| crystal | symmetry | system | method | remark | result | experiment |
|---|---|---|---|---|---|---|
| Ba2AgAuO4 | #12 | - | r²SCAN | - | mean electron mass 0.72 m_e | - |
| Ti2InC MAX phase | - | (10-10) biaxial strain, ε∥ = +3.6%, ε⊥ = 0 | r²SCAN | - | phonon-limited resistivity at 300 K 15.3 μΩ cm | unstrained Ti2InC (P63/mmc): resistivity 20 μΩ cm (300 K) |
| HfFeNiSi2 | #119 | - | GGA-PBEsol | - | density of states within about 0.2 eV of the Fermi level 0.576 states/eV per atom; shear modulus (Hill average) 105.4 GPa; Young's modulus (Hill average) 268.7 GPa; elastic constant C11 304.5 GPa; elastic constant C12 140.4 GPa; elastic constant C13 141.2 GPa | - |
| Sn2PtS3Se3 | Cm | -1% biaxial strain in the (001) plane | r2SCAN+rVV10 | without LO-TO splitting | top optical phonon 333 cm-1 | - |
| Mg3BN3 | #123 | - | TASK | doubtful | hole mass (harmonic mean over directions) 1.021 m_e | - |
| Si3C | P-4m2 | - | LDA | - | computed band gap 0.00 eV | - |
| Sn3SiO8 | #5 | - | r²SCAN | - | energy of formation -1.79 eV/atom | - |
| HgMoO4 | C2/c | - | HSE | - | computed band gap 3.53 eV | - |